When Mo3Se3STe2 in #8 is calculated with HSE06 hybrid DFT (remark: doubtful: it includes the strain energy of another functional's geometry), the ΔE_mix vs. Cm Mo3S4Te2 and Cm Mo3Se4Te2 is 4.123 meV per atom.